{"compound": "CuCsCl3", "space_group": "#178", "method": "r²SCAN+rVV10 and HSE06", "maximum squared thickness-shear coupling factor [%]": 0.0, "largest effective transverse piezoelectric coefficient of a clamped film [C/m2]": 0.02, "maximum energy harvesting figure of merit [GPa]": 0.01}
{"compound": "Ga2Te2Se", "space_group": "#9", "method": "r²SCAN+rVV10 and r²SCAN", "maximum squared thickness-shear coupling factor [%]": 0.4, "largest effective transverse piezoelectric coefficient of a clamped film [C/m2]": 0.12, "maximum energy harvesting figure of merit [GPa]": 0.12}
{"compound": "CdMgS2", "space_group": "#160", "method": "r²SCAN", "maximum squared thickness-shear coupling factor [%]": 4.6, "largest effective transverse piezoelectric coefficient of a clamped film [C/m2]": 0.33, "maximum energy harvesting figure of merit [GPa]": 1.6}
{"compound": "ZnMgSe2", "space_group": "#122", "method": "r²SCAN+rVV10 and r²SCAN", "maximum squared thickness-shear coupling factor [%]": 1.2, "largest effective transverse piezoelectric coefficient of a clamped film [C/m2]": 0.17, "maximum energy harvesting figure of merit [GPa]": 0.4}
{"compound": "MoSnO4", "space_group": "#109", "method": "r²SCAN+U and HSE06", "maximum squared thickness-shear coupling factor [%]": 1.5, "largest effective transverse piezoelectric coefficient of a clamped film [C/m2]": 0.65, "maximum energy harvesting figure of merit [GPa]": 2.6}
{"compound": "CuGd3SiS7", "space_group": "#173", "method": "r²SCAN and HSE06", "maximum squared thickness-shear coupling factor [%]": 10.5, "largest effective transverse piezoelectric coefficient of a clamped film [C/m2]": 1.07, "maximum energy harvesting figure of merit [GPa]": 7.0}
{"compound": "MoMg2SrN4", "space_group": "#31", "method": "r²SCAN", "maximum squared thickness-shear coupling factor [%]": 9.4, "largest effective transverse piezoelectric coefficient of a clamped film [C/m2]": 0.92, "maximum energy harvesting figure of merit [GPa]": 8.6}
{"compound": "BaAlH5", "space_group": "Pna21", "method": "r²SCAN", "maximum squared thickness-shear coupling factor [%]": 6.6, "largest effective transverse piezoelectric coefficient of a clamped film [C/m2]": 0.65, "maximum energy harvesting figure of merit [GPa]": 3.2}